First-principles data

Formula  Symmetry  System  Method  Remark  Energy relative to the P3̄m1 ordering with 50% unlike pairs [meV per atom]
Cu₂SnIn  P3̄m1  P3̄m1 ordering, 75% unlike pairs  r2SCAN+SOC  doubtful: it includes the strain energy of another functional's geometry  -2.461